Calculated properties

Co1 Rh1 Si2 Y1 in No. 119 by r2SCAN → width of the hyperbolic frequency range 0.00 eV, ⟨ε2^inter⟩ (800–2500 nm) 33
In3 Sc2 Zn3 in No. 47 by r2SCAN → width of the hyperbolic frequency range 0.00 eV, ⟨ε2^inter⟩ (800–2500 nm) 25
Ag3 Rh1 Zn4 in No. 123 by r2SCAN → width of the hyperbolic frequency range 0.00 eV, ⟨ε2^inter⟩ (800–2500 nm) 38
BaIrCuZn in R3m by r2SCAN → width of the hyperbolic frequency range 0.00 eV, ⟨ε2^inter⟩ (800–2500 nm) 19
Sc6TcTl2 in P-62m by r2SCAN → width of the hyperbolic frequency range 0.00 eV, ⟨ε2^inter⟩ (800–2500 nm) 36
Ge3 Pt2 in No. 11 by r2SCAN → width of the hyperbolic frequency range 0.00 eV, ⟨ε2^inter⟩ (800–2500 nm) 35
Al1 U1 in No. 51 by r2SCAN → width of the hyperbolic frequency range 0.00 eV, ⟨ε2^inter⟩ (800–2500 nm) 66
LaAu3In4 in P4/mmm by r2SCAN → width of the hyperbolic frequency range 0.00 eV, ⟨ε2^inter⟩ (800–2500 nm) 30